First-principles data

| Crystal | Space group | System | Functional | Calculated E$_g$ [eV] |
|---|---|---|---|---|
| CuCdAlSe$_3$ | Cm, No. 8 | lattice fixed to that of CuCdAlS$_3$ | GGA-PBEsol | 0.80 |
| ordered Mg$_{0.75}$Zn$_{0.25}$O | C2/m, No. 12 | (010) in-plane biaxial strain of +1.6% | SCAN0 | 6.16 |
| MoCo | Pmma | - | v2-sregTM | 0.00 |
| MgZn$_4$Se$_3$Te$_2$ | R3m, No. 160 | - | HSE06 | 1.69 |
| TiMoAu | P4/nmm | on the lattice of TiNbAu | HSE06 | 0.00 |
| monoclinic Rb3CsHFBr2 | Pm | - | GGA-PBEsol | 3.51 |
| LiAg$_2$In$_3$O$_6$ | C2/m, No. 12 | - | mTASK | 1.99 |
| SrSn2N2 | R-3m | - | r2SCAN+rVV10 | 1.15 |
| Mg$_2$Sn$_2$Se$_3$Te | Cm, No. 8 | (100) in-plane biaxial strain of -2% | CAM-B3LYP | 2.61 |
| Sc$_2$InGaN$_4$ | R3m, No. 160 | uniaxial strain ∥ [0001]: +2.4%, transverse dimensions constant | HSE06 | 1.99 |
| HfZrSi$_2$O$_8$ | I$\bar{4}$, No. 82 | (001) in-plane biaxial strain of +2.4% | HSEsol | 5.82 |
| yttrium orthoaluminate | P3m1, No. 156 | (0001) biaxial strain, ε$_∥$ = -3%, ε$_⊥$ = 0 | SCAN | 4.01 |